Simulation summary

r2SCAN+rVV10 gives a vacuum-separated Hf0.5Zr0.5O2 (011) slab containing 8 cation planes and constructed from the non-centrosymmetric orthorhombic structure (space group Pca2_1) (polarization along the c axis, alternating Hf/Zr layers, per 37 Å² surface cell: 4 adsorbed H2O per side, 1 H⁺ moved from the positive to the negative side) (remark: not checked against measurements; some molecules are loosely bound and turn easily; sensitive to the arrangement of H; the k-mesh can miss a band edge) a depth of the bulk conduction band minimum below the vacuum level of the positive polar face of 1.97 eV and a χ (bulk CBM, P⁻ surface) of 1.79 eV.